{"compound": "diamond cubic Si", "space_group": "Fd-3m", "system": "Bi on Si's site next to In on Si's site", "method": "DFT (r2SCAN)", "binding energy (positive if they attract) (Bi_Si(+1) + In_Si(-1) → Bi_Si–In_Si(0)) [eV]": 0.60}